Computed values

r2SCAN+rVV10 predicts that C8H12IN3 in P-1 has a heat of formation of -0.1 eV/atom.
r2SCAN predicts that CaHfO3 in P4/mbm has an atomic volume of 13 Å3/atom.
r2SCAN predicts that Ru6Ga5Ge in Cmmm has a real dielectric function ε1(633 nm) of 2.9 and an imaginary relative permittivity (2nk) at 633 nm of 5.1.
HSE06 gives C24H20O10S2 in P-1 a calculated bandgap of 3.2 eV.
r2SCAN gives FeNi3Zn2 in P4/mmm a free-carrier plasma frequency of 4.80 eV, an RMS Fermi velocity of 4.31 ×10⁵ m/s, a product of resistivity and mean free path of 10.6 ×10⁻¹⁶ Ω m², a minimum plasma frequency of 4.51 eV, a maximum plasma frequency of 4.94 eV and a ρ × λ (best axis) of 9.26 ×10⁻¹⁶ Ω m².
r2SCAN predicts that InGa5 in Cmmm has a resistivity–mean free path product along the worst axis of 7.34 ×10⁻¹⁶ Ω m².
r2SCAN+rVV10 gives Y6Se3S2 in R-3m an ε2^inter(3 eV) of 3.1 and an ε2^inter(5 eV) of 5.4.
r2SCAN gives TiAl8 in I4/mmm a second-order elastic constant C11 of 120 GPa, a second-order elastic constant C12 of 76.0 GPa, a second-order elastic constant C13 of 90.0 GPa, a second-order elastic constant C33 of 137 GPa, a second-order elastic constant C44 of 34.8 GPa and a second-order elastic constant C66 of 12.3 GPa.
r2SCAN gives Ag2Au3 in I4/mmm an avg. Bader charge (Ag) of 0.23 e and an avg. Bader charge (Au) of -0.15 e.
r2SCAN gives SrZnIn3 in I4mm a resistivity–mean free path product along the worst axis of 50.3 ×10⁻¹⁶ Ω m².
r2SCAN+rVV10 gives CaLa2ScSe4 in P2/m a second-order elastic constant C11 of 119 GPa, a second-order elastic constant C12 of 34.7 GPa, a second-order elastic constant C13 of 59.2 GPa, a second-order elastic constant C22 of 118 GPa, a second-order elastic constant C23 of 60.2 GPa and a second-order elastic constant C33 of 102 GPa.
r2SCAN predicts that EuBeH4 in Pnma has a m*h,b of 16 m0, a hole eff. mass (c direction) of 17 m0 and an effective mass of holes in the a direction of 20 m0.